Simulation summary

Crystal & Space group & System & Theory & Remark & Result \\
\hline
ZrTiS2 & P4mm & (110) surface plane, 9.8 Å slab & DFT (PBEsol) & - & computed band gap 0.00 eV \\
GaAlIn2O6 & Pm & - & DFT (PBE) & doubtful: it includes the strain energy of another functional's geometry & ΔE_f -1.79 eV atom⁻¹ \\
TaZrTe4 & P2/m & - & PBE+D3(BJ) & - & computed band gap 0.00 eV \\
Bi2GaSbTe6 & Cm & - & DFT (r2SCAN) & - & ΔE_f 0.00 eV atom⁻¹ \\